First-principles data

We ran evGW0@r²SCAN on ZrTeSe₄ in #12 ((100) in-plane biaxial strain of -1.5%) and found that its theoretical minimum direct energy gap is 1.082 eV.
When MgTiBr₆ in #148 is calculated with HISS, the theoretical minimum direct energy gap is 2.810 eV, the directionally averaged hole effective mass (harmonic mean) is 0.634 mₑ, the shear modulus (VRH average) is 18.29 GPa, the Young's modulus (Voigt–Reuss–Hill average) is 43.81 GPa, the C11 is 42.06 GPa and the C12 is 6.79 GPa.
When γ-MgH₂ in #60 (uniaxial [010] strain of +1.6%) is calculated with PBEsol, the theoretical minimum direct energy gap is 3.667 eV.
We ran HSE06 on Ga₂AlAs₃ in #36 (uniaxial [100] strain of -1%) and found that its theoretical minimum direct energy gap is 1.786 eV, its total energy per atom referenced to zero strain is 0.955 meV per atom and its σ (uniaxial, tension positive) is -1.255 GPa.
When Cs₂TeO₂F₄ in #139 (external pressure of 4 GPa) is calculated with HSE06, the theoretical minimum direct energy gap is 5.329 eV.
When Ba₃PbW₂O₆F₈ in #1 (cell parameters taken from Ba₃CaW₂O₆F₈) is calculated with r2SCAN, the theoretical minimum direct energy gap is 3.826 eV.
When C₂₆H₁₀N₄ in #2 (external pressure of 6 GPa) is calculated with LDA (remark: doubtful: the cell isn't fully relaxed), the theoretical minimum direct energy gap is 0.253 eV.
When GaSbO₄ in #13 is calculated with RS-DDH, the theoretical minimum direct energy gap is 3.694 eV and the median energy of optical excitations is 11.80 eV.